## K2N6NiO12Sr (Fm-3)
PBEsol+U results
calculated maximum gap around the Fermi energy: 1.696 eV
calculated energy gap between occupied and unoccupied states: 1.696 eV

## CoMo3Ni2Si3 (010) surface (Imm2), film 8.1 angstroms in thickness
r2SCAN results
surface energy γ: 1.88 J/m²